Simulation summary

HgSbOSe [C2] was studied in PBEsol, where its density equals 8.227 g/cm³, its mean distance to the nearest neighbour equals 2.331 Å, its lattice constant a equals 5.421 Å, its lattice constant b equals 5.466 Å, its lattice constant c equals 11.64 Å and its β of the conventional cell equals 102.5 °. Within r2SCAN, Na₃Ba₂CaP₂As [Amm2] is found to have a density of 3.557 g/cm³, a mean distance to the nearest neighbour of 3.042 Å, a lattice constant a of 4.590 Å, a lattice constant b of 13.40 Å, a lattice constant c of 7.904 Å and a mean distance from the As site to its 9 nearest neighbours of 3.084 Å. Within r2SCAN, wurtzite GeC is found to have a density of 5.892 g/cm³, a mean distance to the nearest neighbour of 1.976 Å, a mean distance from Ge to its 4 nearest neighbours of 1.979 Å and a mean distance from C to its 4 nearest neighbours of 1.979 Å. Within r2SCAN, elpasolite Cs₂KAlF₆ [Fm3̄m] is found to have a density of 4.257 g/cm³, a mean distance to the nearest neighbour of 2.170 Å, a lattice constant a of 8.861 Å and a mean distance from the F site to its first shell of neighbours of 1.826 Å. TiMoZnAl [Pmmm] was studied in r2SCAN, where its density equals 6.553 g/cm³, its mean distance to the nearest neighbour equals 2.661 Å, its lattice constant a equals 3.522 Å, its lattice constant b equals 3.990 Å, its lattice constant c equals 4.259 Å and its mean distance from the Zn site to its 12 nearest neighbours equals 2.781 Å. Within r2SCAN, CdInSbS [R3m] is found to have a density of 5.188 g/cm³, a mean distance to the nearest neighbour of 2.629 Å, a lattice constant a of 4.446 Å, a lattice constant c of 21.37 Å and a mean distance from the Sb site to its 4 nearest neighbours of 2.769 Å. Within r2SCAN, Ga5P4Sb [Imm2] is found to have a density of 4.537 g/cm³, a mean distance to the nearest neighbour of 2.385 Å, a lattice constant a of 3.949 Å, a lattice constant b of 19.76 Å, a lattice constant c of 5.575 Å and a mean distance from the Ga site to its 4 nearest neighbours of 2.421 Å. Within r2SCAN, Zr₂Pt₂PbSi [R3m] is found to have a density of 10.77 g/cm³, a mean distance to the nearest neighbour of 2.633 Å, a lattice constant a of 4.435 Å, a lattice constant c of 21.95 Å and a mean distance from the Pb site to its 4 nearest neighbours of 2.796 Å. Within r2SCAN, ordered Rb₂PdAs₁.₅P₀.₅ [Pm] is found to have a density of 4.417 g/cm³, a mean distance to the nearest neighbour of 2.803 Å, a lattice constant a of 6.739 Å, a lattice constant b of 6.151 Å, a lattice constant c of 8.054 Å and a β of the conventional cell of 114.1 °. CaCu₂Sn [P4/mmm] was studied in r2SCAN, where its density equals 6.237 g/cm³, its mean distance to the nearest neighbour equals 2.938 Å, its lattice constant a equals 4.460 Å, its lattice constant c equals 3.827 Å and its mean distance from the Cu site to its 8 nearest neighbours equals 2.938 Å. SrRh₃Ga₂ [P6/mmm] was studied in PBEsol, where its density equals 8.559 g/cm³, its mean distance to the nearest neighbour equals 2.623 Å, its lattice constant a equals 5.620 Å, its lattice constant c equals 3.800 Å and its mean distance from the Rh site to its 8 nearest neighbours equals 2.654 Å. Rb₅NaO₂Te [P4/mmm] was studied in HSE06, where its density equals 3.144 g/cm³, its mean distance to the nearest neighbour equals 2.734 Å, its lattice constant a equals 5.566 Å, its lattice constant c equals 10.40 Å and its mean distance from the Na site to its 2 nearest neighbours equals 2.162 Å.